First-principles data

Crystal; Case; Method; Remark; Arrhenius activation energy of desorption of the gaseous product (250 °C) [eV]; Log10 of the rate constant of desorption of the gaseous product in s⁻¹ (250 °C)
SiOCH model surface of methylated a-SiO2 (2.8 Si-CH3/nm², 1.4 OH/nm²); reaction O-H* + SiHCl3 → O-SiHCl2* + HCl, surface cell area 1.45 nm², p = 10 Pa; transition-state theory on rev-vdW-DF2//r²SCAN+rVV10; "not checked against measurements; one patch of a glass that a learned potential made; the slab may have a lower form"; 0.12; 12.8